Sr2GaTaO6 (strontium gallium tantalate) (I4/m), -1% uniaxial strain along [001] by DFT-PBEsol => εs 27; vs experimental value: unstrained Sr2GaTaO6 (phase not stated): static permittivity 27 (ceramic, microwave frequency)